DFT results

According to SCAN, ZrHf2S2Se4 in Cm (at p = 4 GPa) has a computed electronic band gap of 0.43 eV.

According to WC, Pb2AlGaMn2 in P4mm has a computed electronic band gap of 0.00 eV.

According to DFT-HSE06, K2HF in P4/mmm (+3% biaxial strain in the (110) plane, other dimensions held) has a computed electronic band gap of 5.03 eV.

At the HSE06@PBE level, ordered Si0.875Ge0.125 in P-43m ((001)-plane biaxial strain: +2.4%) shows a computed electronic band gap of 0.69 eV.